Sn<sub>2</sub>Te<sub>3</sub> (R-3m, No. 166) was studied in Boltzmann equation in the hybrid HSE06+D3 (remark: without scattering by electrons; metallic, and in good metals electrons carry most of the heat; the lattice part leaves out scattering by electrons, so may be too high), where its ratio of the best direction's lattice thermal conductivity to the worst's at 300 K by the Boltzmann equation in HSE06 equals 1.46, its lattice thermal conductivity in its worst direction at 300 K by the Boltzmann equation in HSE06 equals 1.82 W/(m K) and its mean lattice thermal conductivity in HSE06 at 300 K equals 2.37 W/(m K).